First-principles data

GeSi3 in Pmn2_1, orthorhombic, -1.5% biaxial strain parallel to (001) / MACE-MPA-0 (machine-learned potential) / volume 20.8 Å³ per atom